DFT-PBEsol gives the S–vacancy pair moving on the P sublattice in cubic indium monophosphide (F-43m) (path: the lowest for long-range travel, charge +2) (remark: the pair may not be bound; the same calculation in r2SCAN missed its lab check) a migration volume (positive if pressure raises the barrier) of 6.8 Å³, a slope of the migration barrier with tensile biaxial strain in the (001) plane (minimum over orientations) of -113 meV/%, a slope of the migration barrier with tensile biaxial strain in the (001) plane (maximum over orientations) of 136 meV/%, a slope of the migration barrier with tensile strain under uniaxial stress along [110] (minimum over orientations) of -84 meV/% and a slope of the migration barrier with tensile strain under uniaxial stress along [110] (maximum over orientations) of 74 meV/%.

DFT-PBEsol gives the S–vacancy pair moving on the O sublattice in wurtzite beryllium monoxide (P6_3mc) (path: the lowest for long-range travel within one plane, charge +2) (remark: a rival form or path lies close; not checked against measurements) a migration volume (positive if pressure raises the barrier) of 0.9 Å³, a slope of the migration barrier with tensile biaxial strain in the (001) plane of 45 meV/%, a slope of the migration barrier with tensile strain under uniaxial stress along [100] (minimum over orientations) of -37 meV/% and a slope of the migration barrier with tensile strain under uniaxial stress along [100] (maximum over orientations) of 109 meV/%.

DFT-PBEsol predicts that Ar migration by the interstitial mechanism in MgO (Fm-3m) (path: the lowest for long-range travel, charge 0) (remark: a rival form or path lies close; not checked against measurements) has a migration volume (positive if pressure raises the barrier) of 1.3 Å³, a slope of the migration barrier with tensile biaxial strain in the (001) plane (minimum over orientations) of -382 meV/%, a slope of the migration barrier with tensile biaxial strain in the (001) plane (maximum over orientations) of 166 meV/%, a slope of the migration barrier with tensile strain under uniaxial stress along [110] (minimum over orientations) of -217 meV/% and a slope of the migration barrier with tensile strain under uniaxial stress along [110] (maximum over orientations) of 78 meV/%.

DFT-PBEsol gives N migration by the vacancy mechanism in cubic Y2O3 (Ia-3) (path: the lowest for long-range travel, on O's site, paired with a vacancy of O, charge -1) (remark: a rival form or path lies close; not checked against measurements) a migration volume (positive if pressure raises the barrier) of 1.9 Å³, a slope of the migration barrier with tensile biaxial strain in the (001) plane (minimum over orientations) of -53 meV/%, a slope of the migration barrier with tensile biaxial strain in the (001) plane (maximum over orientations) of 29 meV/%, a slope of the migration barrier with tensile strain under uniaxial stress along [110] (minimum over orientations) of -42 meV/% and a slope of the migration barrier with tensile strain under uniaxial stress along [110] (maximum over orientations) of 26 meV/%.

DFT (r2SCAN) gives interstitial In (In_i) diffusion in cubic aluminium arsenide (path: the lowest for long-range travel, charge +3) (remark: a rival form or path lies close; not checked against measurements) a migration volume (positive if pressure raises the barrier) of -1.8 Å³, a slope of the migration barrier with tensile biaxial strain in the (001) plane (minimum over orientations) of 6 meV/%, a slope of the migration barrier with tensile biaxial strain in the (001) plane (maximum over orientations) of 15 meV/%, a slope of the migration barrier with tensile strain under uniaxial stress along [110] (minimum over orientations) of -28 meV/% and a slope of the migration barrier with tensile strain under uniaxial stress along [110] (maximum over orientations) of 43 meV/%.

DFT (r2SCAN) gives the Sc–vacancy pair moving on the Ga sublattice in ZB gallium monoarsenide (path: the lowest for long-range travel, charge -3) (remark: a rival form or path lies close; this method missed its lab check) a migration volume (positive if pressure raises the barrier) of -0.4 Å³, a slope of the migration barrier with tensile biaxial strain in the (001) plane (minimum over orientations) of -40 meV/%, a slope of the migration barrier with tensile biaxial strain in the (001) plane (maximum over orientations) of 68 meV/%, a slope of the migration barrier with tensile strain under uniaxial stress along [110] (minimum over orientations) of -28 meV/% and a slope of the migration barrier with tensile strain under uniaxial stress along [110] (maximum over orientations) of 66 meV/%.

DFT-PBEsol predicts that interstitial Zn (Zn_i) diffusion in α-calcium difluoride (path: the lowest for long-range travel, charge +2) (remark: a rival form or path lies close; not checked against measurements) has a migration volume (positive if pressure raises the barrier) of 12.0 Å³, a slope of the migration barrier with tensile biaxial strain in the (001) plane (minimum over orientations) of -113 meV/%, a slope of the migration barrier with tensile biaxial strain in the (001) plane (maximum over orientations) of -83 meV/%, a slope of the migration barrier with tensile strain under uniaxial stress along [110] (minimum over orientations) of -48 meV/% and a slope of the migration barrier with tensile strain under uniaxial stress along [110] (maximum over orientations) of 5 meV/%.